Simulation summary

harmonic transition-state theory on optB88-vdW//rev-vdW-DF2 predicts that the reaction AlH(CH3)2* → Al(CH3)2* + H* on Al-terminated Al3Ti(110) precovered with 3.6 N(CH3)2 per nm² (1.4 nm² cell) (remark: the same calculation in rev-vdW-DF2 missed its lab check on clean surfaces' barriers; the layer rearranges into a higher form than its reference, and a lower one may exist; an adsorbed state may be short-lived; it may split as it lands; only an estimate, as no saddle converged) has a log10 of the forward rate constant in s⁻¹ (200 °C) of 11.6, a log10 of the forward rate constant in s⁻¹ (300 °C) of 11.7 and a log10 of the forward rate constant in s⁻¹ (400 °C) of 11.8.
RPBE on rescaled PBEsol geometries predicts that the A step (close-packed, with a square microfacet) on the Ti-ended (111) surface of TiN in Fm-3m (unreconstructed, one layer high, from the vicinal (335) surface with terraces 9.5 Å wide, lowest-energy edge termination in PBEsol at midway chemical potentials, whose least coordinated atom is N with 3 neighbours, with 1.3 more N atoms per period than the crystal and its terraces would have) (remark: such dipoles came out smaller than the few measured ones) has a step dipole moment per period (positive if it lowers the work function) of 0.319 D.
r²SCAN+rVV10 gives the reaction Al-O + H2 → Al-H + H-O of one molecule with one Al-O bond in HfAl2O5 (amorphous) (at one 1.73 Å bond picked for a low product, with the attacked Al bonded to 4 O, and the leaving O to 3 Al at angles of 116° and 125° to the bond, with the molecule beside it, before it reacts) (remark: a learned potential made the glass) a distance from the attacked Al to the leaving O of 1.73 Å, a distance from the attacked Al to the molecule's attacking H of 3.29 Å, a distance from the molecule's attacking H to the transferred H of 0.74 Å and a distance from the leaving O to the transferred H of 3.30 Å.
PBEsol ΔSCF on r²SCAN+rVV10 geometries gives an O atom (bonded to H and S) of intact adsorbed MeSO3H on clean W(110) (coverage 0.88 × 10¹⁴ cm⁻²) (remark: not checked against measurements; at best metastable, as a reacted form is lower) a core-level O 1s binding-energy shift (relative to O bonded to H and S in gaseous MeSO3H, after adding the adsorbate-free surface's work function) of -2.17 eV.
rev-vdW-DF2 gives the reaction H2* → 2 H* on Mo(321) precovered with 7.2 Cl per nm² (1.11 nm² cell) (remark: this method missed its lab check on clean surfaces' barriers) an activation barrier from the adsorbed reactant of 0.08 eV, a reverse activation barrier from the separately adsorbed products of 1.06 eV, an energy of the transition state relative to the gas-phase reactant of -0.15 eV and an energy of the transition state less that on the clean surface, both relative to the gas of 0.25 eV.
r2SCAN predicts that a Zn atom (neighbours O at 1.86, 1.89 and 1.97 Å; nearest metal In at 3.06 Å; 2.17 Å from the defect) at an O vacancy with one H 3.4 Å away (charge 0; as H on metal; the missing O was bonded to 2 In and 2 Ga; the metals nearest to the vacant site are Ga at 1.9 Å, In at 2.0 Å, Zn at 2.2 Å, Ga at 2.9 Å and Zn at 3.7 Å) in a-In–Ga–Zn–O with cation ratio In:Ga:Zn = 3:2:1 (remark: a learned potential made the glass; this form is never the stable one in HSE06) has a net s spin on the atom (in its PAW sphere) of 0.007 electrons, a net p spin on the atom (in its PAW sphere) of 0.009 electrons and a net d spin on the atom (in its PAW sphere) of 0.005 electrons.
harmonic transition-state theory on r²SCAN+rVV10//rev-vdW-DF2 predicts that the reaction AlCpI* → Al(Cp)* + I* on Al/Cu-terminated η2-CuAl(001) (axes b < c < a) (remark: the same calculation in rev-vdW-DF2 missed its lab check on barriers) has a log10 of the backward rate constant in s⁻¹ (300 °C, per site at unit coverages) of 8.8.
r²SCAN on HSE06 geometries gives the Be_{B}-Be_{B} associate in cubic boron nitride (spin-1/2 center with charge -1 and roughly C_2v symmetry) a net spin on all the B atoms of -0.02 electrons, a net spin on all the Be atoms of 0.04 electrons and a net spin on all the N atoms of 0.98 electrons.
harmonic transition-state theory on RPBE//rev-vdW-DF2 predicts that the reaction Rh(C2H4)(Cp)* → Rh(Cp)* + C2H4* on Rh(111) (remark: an adsorbate's ring lies on the surface, and has nearly left its metal) has a log10 of the forward rate constant in s⁻¹ (200 °C) of 7.0, a log10 of the forward rate constant in s⁻¹ (300 °C) of 8.0 and a log10 of the forward rate constant in s⁻¹ (400 °C) of 8.7.
rev-vdW-DF2 gives ScI3 adsorbed on Al/Sc-terminated Al3Sc(111) precovered with 10.3 Sc per nm² (1.16 nm² cell) (remark: an adsorbed state may be short-lived; it may split as it lands) a shortest bond from adsorbate Sc to surface Sc of 2.89 Å, a shortest bond from adsorbate I to surface Sc of 2.85 Å and a Sc-I bond length within the adsorbate of 2.87 Å.
rev-vdW-DF2 predicts that the reaction SiFI3* → SiI3* + F* on Si-terminated ZrSi2(021) (axes c < a < b) (remark: not checked against measurements) has a reaction energy (each species adsorbed separately) of -1.07 eV.
optB88-vdW on rev-vdW-DF2 geometries gives an ordered monolayer of the carboxylic acid C7H6O2 (R-COOH → RCOO* + ½ H2, R = phenyl) on bare CoSi2(111), ending in a Si-Co-Si trilayer (molecular coverage 4.1 nm⁻², 2 per periodic cell) (remark: not checked against measurements) a reaction energy per molecule (from the uncoated surface and the gas, negative if favourable) of -1.80 eV.
PBEsol gives substitutional In on the Al site at the 1/2⟨110⟩ 60° dislocation in cubic Al (aluminum) in No. 225 (b = 1/2⟨110⟩, ξ ∥ ⟨110⟩, (111) glide plane, defect repeated periodically every 8.5 Å along the line) a distance from In to its nearest atom (in the bulk) of 2.89 Å and a Löwdin charge of In (in the bulk) of -0.09 e.
rev-vdW-DF2 predicts that HCOO adsorbed on the MeCp-precovered Ru(0001) surface (1.9 MeCp/nm²) (1.59 nm² surface supercell) has a net Bader charge on the adsorbate of -0.65 e, a work function change on adsorption of -0.07 eV and a highest harmonic wavenumber of the adsorbate of 2916 cm-1.
HSE06 on r²SCAN geometries predicts that a Ga atom (bonded to 6 O; 3.73 Å from the defect) at an O vacancy (charge +2; the missing O was bonded to 4 In; nearest metals In at 2.2 Å, In at 2.4 Å, In at 2.6 Å, In at 2.7 Å and In at 3.5 Å) in amorphous In-Ga oxide (In:Ga = 2:1) (remark: such values missed their lab check; a learned potential made the glass) has a quadrupole coupling C_Q of ⁷¹Ga of 12.0 MHz.
PBEsol (partly with r²SCAN force constants) + T-matrix and Boltzmann transport gives the Ni_{Ga} defect in monoclinic gallium oxide (octahedral Ga site, +1 charge state, free-carrier scattering neglected, defect concentration 1×10²⁰ cm⁻³, directionally averaged) (remark: the same calculation in r2SCAN missed its lab check on dopants that give free carriers; the defect's scattering is probably a little low; the change in the bonds probably reaches beyond the atoms calculated) a lattice thermal conductivity at 200 K of 25.6 W/(m K), a lattice thermal conductivity at 400 K of 11.6 W/(m K) and a lattice thermal conductivity at 600 K of 7.59 W/(m K).